First-principles data

* Li₂CeMoO₄ in I4̄m2: r2SCAN+U V/N 12 Å3/atom
* Fe₂Co₃ in C2/m: DFT (r2SCAN) free-carrier plasma frequency 7.21 eV, root mean square (RMS) electron velocity on the Fermi surface 6.20 ×10⁵ m/s, product of resistivity and mean free path 7.52 ×10⁻¹⁶ Ω m², ω_p,min 7.09 eV, maximum plasma frequency 7.31 eV, product of resistivity and electron mean free path along the most favourable axis 7.20 ×10⁻¹⁶ Ω m²